Q: What does LAK on r²SCAN geometries give for a Ga atom (bonded to 5 O; 2.47 Å from the defect) at an O vacancy holding two H (charge +2; as one H on metal and a hydroxyl; the missing O was bonded to 3 In and 1 Zn; nearest metals In at 1.9 Å, In at 2.3 Å, Zn at 2.6 Å, In at 2.8 Å and In at 3.4 Å) in amorphous In-Ga-Zn-O (In:Ga:Zn = 10:1:1) (remark: such values missed their lab check; a learned potential made the glass)?
A: The quadrupole coupling C_Q of ⁷¹Ga is -14.3 MHz.

Q: What does a collision-limit estimate on ωB97M(2)//PBE0-D3(BJ) give for the gas-phase reaction Cd(NEt2)2 → Cd(NEt2) + NEt2 (remark: not checked against measurements)?
A: The log10 of an upper bound on the high-pressure rate constant in s⁻¹ (200 °C) is -6.9, the log10 of an upper bound on the high-pressure rate constant in s⁻¹ (300 °C) is -2.2 and the log10 of an upper bound on the high-pressure rate constant in s⁻¹ (400 °C) is 1.2.

Q: What does HSE06 give for Si on S's site in 2H-MoS2 (P63/mmc) (remark: a charge may not be stable)?
A: The lowest stable charge is -2 e.

Q: What does r²SCAN give for a Ge dangling bond (backed by three Ge) with added F near the interface of nitrided GeO2 on Ge(001) (0.9 Å into the Ge from interface 1) (remark: one site in one model; shallow levels aren't counted; a lower structure may be missing)?
A: The stable charge across the gap of Ge is 0.00 e.

Q: What does PBEsol give for antipolar orthorhombic HfO<sub>2</sub> (Pbca) with 12.5% of the cations replaced by V and 6.25% of the anions by N (stress-free, one quasi-random Hf28V4O60N4 cell) (remark: not checked against measurements)?
A: The energy relative to the polar Pca21 phase is 13.6 meV per formula unit.

Task: estimate the RPBE//rev-vdW-DF2 result for RhCl(CO)<sub>2</sub> adsorbed on Rh(111) with an O precoverage of 6.0 nm⁻² (1.01 nm² cell) (remark: the same calculation in rev-vdW-DF2 missed its lab check on clean surfaces).
Answer: adsorption energy (negative if bound) -1.03 eV and change in adsorption energy from the clean surface (positive if weaker) 0.89 eV

Task: estimate the r²SCAN+rVV10//rev-vdW-DF2 result for MoCl4 adsorbed on Mo(110) precovered with 3.6 C2H5 per nm² (1.12 nm² cell) (remark: the same calculation in rev-vdW-DF2 missed its lab check on clean surfaces; it may split as it lands; an adsorbed state may be short-lived).
Answer: change in adsorption energy from the clean surface (positive if weaker) 1.10 eV

Q: What does PBE0-D3(BJ) give for the gas-phase reaction Pd(triaz)2 → Pd(triaz) + triaz (triaz: 1,3-diisopropyltriazenido)?
A: The shortest Pd-N distance to the leaving ligand in the reactant is 2.015 Å, the longest Pd-N distance to the leaving ligand in the reactant is 2.044 Å, the total Wiberg-Mayer bond order to the leaving ligand is 0.93, the Bader charge on the leaving ligand in the reactant is -0.37 e and the electronic dissociation energy to unrelaxed fragments is 376 kJ/mol.

Q: What does B2GP-PLYP-D3(BJ)//ωB97X-D3(BJ) give for gaseous GeMe(NH2)3 (name: triamino(methyl)germane) (remark: not checked against measurements)?
A: The vertical ionization energy is 8.99 eV and the adiabatic ionization energy is 8.32 eV.

Q: What does r²SCAN+rVV10 give for a surface Cu atom (bonded to H and 9 Cu; level with the adsorbate-free surface's top heavy atom; one of 3 alike) beside reacted Ge2H6 (split into Ge2H5 (on Cu) and H (on Cu)) on bare Cu(111) (coverage 1.14 per nm²) (remark: other products may be lower)?
A: The bond length Cu-H is 1.71 Å, the shortest bond length Cu-Cu is 2.49 Å and the longest bond length Cu-Cu is 2.57 Å.

Q: What does ωB97M-V/SMD//B3LYP-D4 with no outer waters give for the aqueous conversion of [TiO(H2PO4)(H2O)4]⁺ (distorted octahedral, singlet, ligand bound by 1 phosphoryl O, protonated at phosphoryl O ×2) to [TiO(H2PO4)(H2O)3]⁺ (square pyramidal, singlet, ligand bound by 1 phosphoryl O, protonated at phosphoryl O ×2) (balanced by liquid water; ligand, in any protonation state: phosphate) (remark: not checked against measurements)?
A: The standard Gibbs energy change at 25 °C is 7.4 kJ/mol.

Q: What does ωB97M-V//r²SCAN+rVV10 give for O<sub>2</sub> adsorbate on a bare β-Si<sub>3</sub>N<sub>4</sub>(0001) slab (coverage 0.67 per nm², reacted: split into O (on N and Si) and O (on Si), 1 O-O bond opened) (remark: not checked against measurements; the surface is metastable, as it has a lower form; other products may be lower)?
A: The reactive adsorption energy from the gas (negative if exothermic) is -2.33 eV.

Q: What does r²SCAN+rVV10 give for a Si atom (bonded to 2 N and 2 C) of intact adsorbed SiMe2(NMe2)2 on hydroxylated (-111) surface of monoclinic ZrO<sub>2</sub> with 4.5 bridging OH groups per nm² (coverage 0.75 per nm²) (remark: a bond of the surface opens)?
A: The shortest bond length Si-N is 1.79 Å, the longest bond length Si-N is 1.80 Å, the shortest bond length Si-C is 1.87 Å, the longest bond length Si-C is 1.88 Å and the height above the adsorbate-free surface's top heavy atom is 1.9 Å.

Task: estimate the r²SCAN result for an O vacancy near the SiO<sub>2</sub>/strained-Si<sub>0.5</sub>Ge<sub>0.5</sub>(001) interface, strain set by Si (2.1 Å into the amorphous SiO2 from interface 2, at a site bonded to 2 Si) (remark: one site in one model; one charge is only metastable; the defect moves or rebonds away from this site; the same calculation in HSE06 missed its lab check).
Answer: transition level above valence band of Si0.5Ge0.5 (+2/+1) -1.00 eV, transition level above valence band of Si0.5Ge0.5 (+2/0) -1.37 eV and transition level above valence band of Si0.5Ge0.5 (+1/0) -1.75 eV

Q: What does RPBE-D3//r²SCAN+rVV10 give for SF<sub>4</sub> adsorbed on Si(100)-(2×1) with one OH and one H per dimer, all OH on the same side of the row (coverage 0.85 per nm², reacted: split into SF2 (unbound) and 2 × F (on Si), 2 S-F bonds opened) (remark: not checked against measurements; other products may be lower)?
A: The reactive adsorption energy from the gas (negative if exothermic) is -1.96 eV.

Task: estimate the ωB97X-D3(BJ) result for the transition state of the gas-phase ligand exchange Ni(CH2CHCH2)Cp + SiH3N(CH3)2 → Ni(N(CH3)2)Cp + SiH3CH2CHCH2 (singlet path) (remark: spin-contaminated).
Answer: Si-C distance (forming bond) 1.91 Å and Si-C Mayer bond order (forming bond) 0.95